1. clean monoclinic HfO2(001) slab, C atom (bonded to 3 H and N; one of 6 alike) of intact adsorbed HfCp(NMe2)3, adsorption density 0.95 nm⁻²: r2SCAN ΔSCF on r2SCAN+rVV10 geometries (remark: its lab check passed, but had no case like this; the surface is metastable, as it has a lower form; partly dissociated, with a bond stretched by over 18%; a bond of the surface opens) C 1s core ionization energy (relative to the vacuum level of the surface with no adsorbate, calibrated using one experimental peak) 290.50 eV
2. β-Si3N4 (0001) surface without adsorbates, C atom (in C8H12Pt; bonded to 3 H and Pt; C-Pt 2.05 Å) of reacted Pt(MeCp)Me3 (split into C9H15Pt (on N and Si) and H (on N)), adsorption density 0.67 nm⁻²: PBEsol ΔSCF on r2SCAN+rVV10 geometries (remark: its lab check passed, but had no case like this; the surface is metastable, as it has a lower form; other products may be lower) C 1s core ionization energy (relative to the vacuum level of the surface with no adsorbate, calibrated using one experimental peak) 289.68 eV
3. (101) surface of α-cristobalite SiO2 bearing 2.4 trimethylsiloxy and 2.4 OH groups per square nanometer, C atom (in a molecule with no bond to the surface; bonded to 3 H and C; one of 2 alike) of intact adsorbed ZnEt2, adsorption density 0.61 nm⁻²: HSE06 ΔSCF on r2SCAN+rVV10 geometries (remark: its lab check passed, but had no case like this; one of several forms of this termination) C 1s core ionization energy (relative to the vacuum level of the surface with no adsorbate, calibrated using one experimental peak) 288.99 eV